DFT results

At the r²SCAN level, CuThSbO (P4/nmm, tetragonal) shows a volume of 18.8 Å³/atom.
According to HSE, Ni₅Pd₅Co₂ (C2/m, monoclinic) has a magnetic moment of 0.85 μB/atom.
According to r²SCAN, AlGa₄As₂Sb₃ (Imm2, orthorhombic) has a lattice constant a of 4.219 Å, a lattice constant b of 21.03 Å, a lattice constant c of 5.951 Å, a density of 5.163 g/cm³ and a mean distance to the nearest neighbour of 2.526 Å.
According to GGA-PBEsol, AlPd₂Eu₂ (Fdd2, orthorhombic) has a magnetic moment of 2.78 μB/atom.
At the HSE level, GaInSc₃N₅ (Imm2, orthorhombic) shows a formation energy of -1.20 eV/atom.
According to GGA-PBEsol, Ag3TlGa2Se6 (I-4) has a shear modulus (Hill average) of 16.28 GPa, a Young's modulus (Hill average) of 44.53 GPa, an elastic constant C11 of 70.86 GPa, an elastic constant C12 of 50.24 GPa, an elastic constant C13 of 49.10 GPa and an elastic constant C33 of 66.75 GPa.
According to v2-sregTM, SnInNb₆ (Pm-3, cubic) has a density of states within about 0.2 eV of the Fermi level of 1.510 states/eV per atom.
At the r²SCAN level, CaTiIrAl (P4/nmm) (-1% biaxial strain in the (110) plane) shows a strain normal to the (110) plane of 0.804 %.
At the GGA-PBEsol level, PtSrS₂O (Cmcm, orthorhombic) shows a formation energy of -1.07 eV/atom.
At the OFR2 level, Sn₅Co₄Fe (P4/mmm, tetragonal) (keeping the FeCo₄Ga₅ lattice) shows a density of states within about 0.2 eV of the Fermi level of 0.770 states/eV per atom.
According to r²SCANh, PbS₃ (P2₁/m, monoclinic) has a computed band gap of 0.70 eV.
According to GGA-PBEsol, ordered Cs₀.₅Li₁.₅S (P-4m2, tetragonal) has a formation energy of -0.95 eV/atom.
At the SevenNet-l3i5 (machine-learned potential) level, Cd₅Zn₂Hf₄ (P2/m, monoclinic) shows a shear modulus (Hill average) of 26.36 GPa, a Young's modulus (Hill average) of 71.73 GPa, a Poisson's ratio (Hill average) of 0.361, a longitudinal speed of sound in a polycrystal of 3.404 km/s, a transverse speed of sound in a polycrystal of 1.589 km/s and an elastic Debye temperature of 195.1 K.
At the PET-OMat-S (machine-learned potential) level, In₈Co (P-62m, hexagonal) (ε_biax = -1.5% in the (0001) plane) shows a volume of 24.2 Å³/atom.
At the optB88-vdW level, Zn₂Au₂Ba₃P₄ (P-3m1, trigonal) (ε_biax = -3% in the (0001) plane) shows a density of states within about 0.4 eV of the Fermi level of 0.196 states/eV per atom.
According to GGA-PBEsol, Ni₉PtFe₂ (Cmmm, orthorhombic) has a formation energy of -0.06 eV/atom.